Simulation summary

a-Si3N4 slab terminated by NH2 (4.3 nm⁻²) and NH (4.3 nm⁻²), reaction [C2H3O2]* + Mo(NMe2)4 → NMe2* + [C2H3O2]Mo(NMe2)3 (Mo(NMe2)4 = tetrakis(dimethylamido)molybdenum) at a full inhibitor layer of acetic acid (bound by AcOH + NH2* → C2H3O2* + NH3; 4.3 per nm²), less one molecule per cell,, 1.16 nm² cell, gas at 10 Pa / transition-state theory on optB88-vdW//r²SCAN+rVV10 (remark: not checked against measurements; an unconfirmed saddle; its edge-sharing tetrahedra may be unusually reactive; one patch of a glass that a learned potential made; the slab has a lower form; with estimated vibrations) / log10 of the rate constant from the adsorbed state in s⁻¹ at 250 °C: -12.0
amorphous SiO2 surface bearing 4.1 OH groups per nm², reaction [C2H3O2]* + MoOCl4 → Cl* + [C2H3O2]MoOCl3 at a full inhibitor layer of acetic acid (bound by AcOH + OH* → C2H3O2* + H2O; 3.4 per nm²), less one molecule per cell,, 1.45 nm² cell, gas at 10 Pa / transition-state theory on optB88-vdW//r²SCAN+rVV10 (remark: not checked against measurements; from a constrained structure, not a true saddle; one patch of a glass that a learned potential made; the slab has a lower form; with estimated vibrations) / log10 of the rate constant from the adsorbed state in s⁻¹ at 400 °C: -0.5
bare W(110) slab, reaction AlEt3 → AlEt2* + Et* (AlEt3 = triethylaluminium), 1.13 nm² cell, gas at 10 Pa / transition-state theory on rev-vdW-DF2//r²SCAN+rVV10 (remark: this method missed its lab check on sticking probabilities; a lower path may exist; a lower, reacted state exists; the saddle may be that of another motion) / log10 of the rate constant from the adsorbed state in s⁻¹ at 250 °C: 12.7
amorphous HfO2 with 6.7 OH per nm², reaction HCOOH → O2CH* + H* (by O-H scission), 1.19 nm² cell, gas at 10 Pa / transition-state theory on ωB97M-V//r²SCAN+rVV10 (remark: r2SCAN+rVV10 missed its lab check on sticking probabilities; one patch of a glass that a learned potential made; the saddle may be that of another motion; with estimated vibrations) / log10 of the rate constant from the adsorbed state in s⁻¹ at 250 °C: 8.7
amorphous Al2O3 with 7.2 OH per nm², reaction O-H* + MoO2Cl2 → O-MoO2Cl* + HCl at a full inhibitor layer of butyltrihydroxysilane (bound by Si(nBu)(OH)3 + OH* → SiC4H11O3* + H2O; 3.6 per nm²), 1.11 nm² cell, gas at 10 Pa / transition-state theory on HSE06-D3(BJ)//r²SCAN+rVV10 (remark: not checked against measurements; from a constrained structure, not a true saddle; one patch of a glass that a learned potential made; the slab has a lower form; with estimated vibrations) / log10 of the rate constant from the adsorbed state in s⁻¹ at 400 °C: 5.0
bare Ru(0001) slab, reaction AlMe3 → C3H8Al* + H* (by C-H scission; AlMe3 = trimethylaluminium) at a full inhibitor layer of (dimethylamino)trimethylsilane (bound by SiMe3(NMe2) → SiC5H14N* + ½ H2; 1.9 per nm²), 1.57 nm² cell, gas at 10 Pa / transition-state theory on rev-vdW-DF2//r²SCAN+rVV10 (remark: not checked against measurements; from a constrained structure, not a true saddle; the inhibitors move aside, over an unknown barrier; the top may be a constrained point on the way into the layer; with estimated vibrations) / log10 of the rate constant from the adsorbed state in s⁻¹ at 250 °C: 6.7
bare Cu(111) slab, reaction [C11H19O2]* + Ru(tmm)(CO)3 → [C11H19O2]Ru(tmm)(CO)2* + CO (Ru(tmm)(CO)3 = tricarbonyl(trimethylenemethane)ruthenium) at a full inhibitor layer of 2,2,6,6-tetramethyl-3,5-heptanedione (enol) (bound by Hthd → C11H19O2* + ½ H2; 1.3 per nm²), 1.48 nm² cell, gas at 10 Pa / transition-state theory on optB88-vdW//r²SCAN+rVV10 (remark: not checked against measurements; from a constrained structure, not a true saddle; with estimated vibrations) / log10 of the rate constant from the adsorbed state in s⁻¹ at 250 °C: -3.0
amorphous TiO2 surface bearing 4.1 OH groups per nm², reaction [C2H5O]* + Ru(EtCp)2 → EtCp* + [C2H5O]Ru(EtCp) (Ru(EtCp)2 = bis(ethylcyclopentadienyl)ruthenium) at a full inhibitor layer of ethanol (bound by EtOH + OH* → C2H5O* + H2O; 4.1 per nm²), less one molecule per cell,, 1.46 nm² cell, gas at 10 Pa / transition-state theory on HSE06-D3(BJ)//r²SCAN+rVV10 (remark: not checked against measurements; from a constrained structure, not a true saddle; one patch of a glass that a learned potential made; the constraint may raise the top; the products lie above the transition state; with estimated vibrations) / log10 of the rate constant from the adsorbed state in s⁻¹ at 250 °C: -14.7
clean TiN(100), reaction [C8H10N]* + Ru(EtCp)2 → EtCp* + [C8H10N]Ru(EtCp)* (Ru(EtCp)2 = bis(ethylcyclopentadienyl)ruthenium) at a full inhibitor layer of N,N-dimethylaniline (bound by PhNMe2 → C8H10N* + ½ H2; 2.2 per nm²), 1.78 nm² cell, gas at 10 Pa / transition-state theory on rev-vdW-DF2//r²SCAN+rVV10 (remark: not checked against measurements; from a constrained structure, not a true saddle; its electronic state is in doubt; with estimated vibrations) / log10 of the rate constant from the adsorbed state in s⁻¹ at 250 °C: -52.7
amorphous Ta2O5 surface bearing 4.7 OH groups per nm², reaction [C6H5N]H* + Hf(NMe2)4 → [C6H5N]Hf(NMe2)3* + HNMe2 (Hf(NMe2)4 = tetrakis(dimethylamido)hafnium) at a full inhibitor layer of aniline (bound by aniline + OH* → C6H6N* + H2O; 3.9 per nm²), less one molecule per cell,, 1.27 nm² cell, gas at 10 Pa / transition-state theory on optB88-vdW//r²SCAN+rVV10 (remark: not checked against measurements; from a constrained structure, not a true saddle; one patch of a glass that a learned potential made; the slab has a lower form; the true top may be higher; with estimated vibrations) / log10 of the rate constant from the adsorbed state in s⁻¹ at 250 °C: 0.9
Si(100)-(2×1), with one H on each dimer atom, reaction Si-H* + Hf(MeCp)2Me2 → Si-Me* + HfH(MeCp)2Me (Hf(MeCp)2Me2 = dimethylbis(methylcyclopentadienyl)hafnium), 1.18 nm² cell, gas at 10 Pa / transition-state theory on HSE06-D3(BJ)//r²SCAN+rVV10 (remark: r2SCAN+rVV10 missed its lab check on sticking probabilities; crowded by its periodic images; with estimated vibrations) / log10 of the rate constant from the adsorbed state in s⁻¹ at 250 °C: 0.8